Computed values

| Formula | Space group | Functional | Enthalpy of formation [eV/atom] |
|---|---|---|---|
| TeSO | P-1 | DFT (r2SCAN) | -0.53 |